DFT results

Task: estimate the PET-OMat-S (machine-learned potential) result for hexagonal close-packed Ni ((0001) plane strained biaxially by -1.5%).
Answer: energy relative to the unstrained cell 6.366 meV/atom and mean in-plane stress, positive in tension -6.428 GPa